Relaxed structures from a DFT study of the aqueous cleavage of the Si-O bond of Si(CH3)(OH)2-OSi(OH)3 (a cluster model of a low-k organosilicate) by HO2⁻ (keeping its O-O bond); 3 further explicit waters

They can include metastable forms and fragments. Learned potentials proposed many of the starting structures.

The reactants' complex (1 C, 15 H, 11 O and 2 Si atoms, charge -1, singlet), relaxed in B3LYP-D4 in a continuum of water:
29
pbc="F F F"
C -3.158 -1.538 0.769
Si -1.68 -0.83 -0.069
O -1.837 -0.991 -1.7
O -1.546 0.778 0.319
O -0.323 -1.604 0.432
Si 1.32 -1.438 0.549
O 1.969 -2.963 0.56
O 1.661 -0.931 2.083
O 1.89 -0.495 -0.6
O 2.893 1.755 0.106
O 1.774 2.647 0.297
O 0.283 1.471 2.233
O 0.502 -0.068 -2.728
O -0.294 2.291 -1.526
H -3.228 -2.622 0.592
H -4.082 -1.066 0.399
H -3.099 -1.371 1.857
H -1.042 -0.724 -2.226
H -1.144 1.375 -0.375
H 2.112 -3.377 -0.303
H 1.229 -0.08 2.318
H -0.063 1.93 3.014
H 1.309 2.284 1.097
H 0.002 1.57 -2.128
H -0.497 1.258 1.662
H 1.111 -0.279 -1.936
H 0.977 -0.326 -3.531
H 0.496 2.474 -0.967
H 2.463 0.87 -0.196

The products' complex (1 C, 15 H, 11 O and 2 Si atoms, charge -1, singlet), relaxed in B3LYP-D4 in a continuum of water:
29
pbc="F F F"
C -0.821 -0.241 -3.652
Si -0.182 0.301 -2.018
O 1.046 1.355 -2.218
O 0.229 -0.972 -1.063
O -1.042 -0.693 1.185
Si -0.269 0.338 2.133
O -1.004 0.648 3.578
O -0.186 1.829 1.395
O 1.263 -0.132 2.506
O -1.33 1.207 -1.138
O -2.441 0.352 -0.734
O 2.649 -1.034 0.305
O -2.025 -2.962 2.19
O 2.172 2.355 0.027
H -1.739 -0.836 -3.528
H -1.048 0.625 -4.294
H -0.074 -0.868 -4.166
H 1.5 1.733 -1.416
H -0.239 -0.993 -0.16
H -1.085 -0.088 4.203
H -0.685 1.875 0.553
H 1.81 -0.479 1.758
H -2.047 -0.08 0.099
H 1.886 -1.082 -0.316
H 2.961 -1.948 0.391
H -1.64 -2.122 1.811
H -1.38 -3.649 1.968
H 2.317 3.311 -0.037
H 1.405 2.252 0.637

An intermediate (1 C, 15 H, 11 O and 2 Si atoms, charge -1, singlet), relaxed in B3LYP-D4 in a continuum of water:
29
pbc="F F F"
C 0.452 -0.99 2.091
Si 0.426 -1.141 0.223
O 1.617 -2.067 -0.543
O -0.809 -2.409 0.132
O -0.528 -0.131 -0.692
Si -1.494 1.154 -0.851
O -1.557 2.013 0.548
O -3.021 0.702 -1.216
O -0.954 2.077 -2.095
O 1.704 0.293 0.038
O 3.042 -0.072 0.462
O -3.383 -1.762 -0.179
O 1.728 1.654 -2.259
O 0.98 2.472 1.419
H 1.401 -0.594 2.477
H 0.241 -1.95 2.587
H -0.348 -0.29 2.39
H 1.375 -2.994 -0.678
H -0.675 -3.142 0.749
H -0.678 2.276 0.922
H -3.267 -0.197 -0.867
H 0.026 2.021 -2.241
H 3.125 -0.96 0.055
H -3.758 -2.401 -0.804
H -2.429 -2.04 -0.061
H 2.272 2.441 -2.107
H 1.792 1.125 -1.413
H 1.382 3.236 0.979
H 1.336 1.676 0.934
